Compound  Space group  Functional  Remark  Energy of mixing from V4CrMn and Ta4CrMn in the P4/mmm structure [meV/atom]
Ta2V2CrMn  P4mm  MS-B86bl  doubtful: it includes the strain energy of another functional's geometry  24.29